First-principles data

the removal of one hydrogen atom from an isolated SeHF molecule to leave SeF was studied in B2GP-PLYP-D3(BJ)//ωB97X-D3(BJ) (remark: not checked against measurements), where its bond dissociation energy at 0 K equals 2.96 eV.